Calculated properties

Compound & Symmetry & observed & Functional & Result \\
\hline
Mg2Ti3N2 & P63/mmc & - & r2SCAN & density 3.71 g/cm³; energy above competing phases 124 meV/atom; cohesive energy 4.94 eV/atom; states at Fermi level 0.64 per eV per atom \\
Cd₂OsO₆ & No. 136 & - & r2SCAN & density 7.22 g/cm³; energy above competing phases 80 meV/atom; cohesive energy 4.08 eV/atom \\
Sc2HfWOs4 & R-3m & - & r2SCAN & density 15.61 g/cm³; energy above competing phases -4 meV/atom; cohesive energy 7.35 eV/atom; states at Fermi level 0.12 per eV per atom \\
SrAl₄O₇ & No. 176 & SrAl4O7 (β, orthorhombic, Cmme): density 4.84 g/cm³ (single crystal, X-ray density, phase prepared at high pressure) & r2SCAN & density 3.80 g/cm³; energy above competing phases 5 meV/atom; cohesive energy 6.33 eV/atom \\
CdAl & No. 164 & - & r²SCAN+rVV10 & density 6.16 g/cm³; energy above competing phases 42 meV/atom; cohesive energy 2.49 eV/atom; states at Fermi level 0.32 per eV per atom \\
ScHf₃N₄Te₂ & No. 164 & - & PBEsol & density 9.14 g/cm³; energy above competing phases 55 meV/atom; states at Fermi level 0.13 per eV per atom \\
Zn6InAl8Sb9Te6 & C2 & - & r²SCAN+rVV10 & density 4.91 g/cm³; energy above competing phases 30 meV/atom; cohesive energy 3.09 eV/atom \\
garnet-type Li₃Pr₃W₂O₁₂ & - & - & r2SCAN & density 6.72 g/cm³; energy above competing phases -21 meV/atom \\
CoNi₂Ga₃Ge & No. 166 & - & r2SCAN & density 8.23 g/cm³; cohesive energy 4.03 eV/atom; states at Fermi level 0.296 per eV per atom \\
Pr4O3I4 & Pmm2 & - & rev-vdW-DF2 & density 6.11 g/cm³; energy above competing phases 7 meV/atom \\
Mg6Ti9N16 & C2/m & - & r2SCAN & density 4.28 g/cm³; cohesive energy 5.73 eV/atom \\
Ag₄TiSn₃Te₈ & No. 166 & - & r2SCAN & density 7.06 g/cm³; energy above competing phases 51 meV/atom; cohesive energy 3.01 eV/atom; states at Fermi level 0.24 per eV per atom \\
scheelite-type ScVO4 & I41/a & ScVO4 (I41/amd): density 3600 kg/m³ & r2SCAN & density 4.25 g/cm³; energy above competing phases 24 meV/atom; cohesive energy 6.44 eV/atom \\
Ti₆C₂N & No. 136 & - & r2SCAN & density 4.68 g/cm³; energy above competing phases 6 meV/atom; cohesive energy 6.32 eV/atom; states at Fermi level 0.57 per eV per atom \\
NaMn3Ti2Ta2O12 & P-1 & - & r2SCAN & density 6.33 g/cm³; energy above competing phases 51 meV/atom; cohesive energy 6.25 eV/atom; states at Fermi level 0.15 per eV per atom \\
MgIn₄Te₄ & No. 166 & - & r²SCAN+rVV10 & density 5.70 g/cm³; energy above competing phases 78 meV/atom; cohesive energy 2.94 eV/atom; states at Fermi level 0.09 per eV per atom \\